DFT results

Compound, Symmetry, Theory, Transverse speed of sound in a polycrystal [km/s], Elastic Debye temperature [K]
RhCoV₅Nb, Pmm2, DFT-r2SCAN, 3.693, 515.0